At the r2SCAN level, CsTlAg2Br4 [I222] shows a lowest zone-centre optic mode frequency (negative when imaginary) of 23.47 cm^-1.
According to HSE06, Ru3Ni3Ge2Si2 [Cm] (-0.5% (010) biaxial strain) has an atomic volume of 13.5 Å³ per atom.
At the HSE06 level, scheelite-type LuVO4 [I41/a] (+0.8% biaxial strain in the (001) plane) shows a cell parameter a of 5.022 Å, a lattice constant c of 10.99 Å, a calculated density of 6.945 g/cm3, an average nearest-neighbor distance of 1.821 Å, a shortest bond length from Lu to its first coordination sphere of 2.341 Å and a distance from lutetium to the furthest atom in its first coordination sphere of 2.351 Å. Measurements on LuVO4 (zircon-type, I41/amd) find a density of 6.266 g/cm³ (single crystal, 296 K, X-ray density, single-crystal X-ray diffraction).
At the vdW-DF-cx level, tin disulfide [R-3m] shows an elastic constant C33 of 32.54 GPa, an elastic constant C44 of 12.31 GPa and a Poisson's ratio νH in the Hill approximation of 0.230.